a mean-field microkinetic model on optB88-vdW//rev-vdW-DF2 (worse than guessing on published processes) run on thermal ALD of Mo on Mo(110) from Mo((CH3)3CN)2Cl2, then Zn(C2H5)2, doses: 10 Pa for 2 s then 100 Pa for 10 s, with 5 s purges (remark: this model missed its lab check; the model has no sink for the precursor's carbon, so any that stays limits growth; no growth of Mo, with solid C favoured; that may be false, as this functional puts deposition too far uphill) finished: net growth per cycle (GPC) of Mo at 100 °C = 0.00 atoms/nm², net growth per cycle (GPC) of Mo at 200 °C = 0.00 atoms/nm², net growth per cycle (GPC) of Mo at 300 °C = 0.00 atoms/nm², net growth per cycle (GPC) of Mo at 400 °C = 0.00 atoms/nm²